Calculated properties

r2SCAN predicts that ordered NaSn₀.₅Ge₀.₅F₂Br (space group #6) (remark: doubtful: the cell and its end members may not have kept one structure) has an energy of mixing from NaSnF2Br and NaGeF2Br in the P21/m structure of 2.297 meV/atom.